Calculations on Al$_{4}$N$_{3}$P in P3m1 with rSCAN yield an electronic density of states near the Fermi level (within about 0.2 eV) of 0.044 states/eV per atom.

With DFT (PBEsol), we obtain for CuGe$_{2}$ in I4/mcm (initial structure: Fmmm) an electronic density of states near the Fermi level (within about 0.2 eV) of 0.349 states/eV per atom.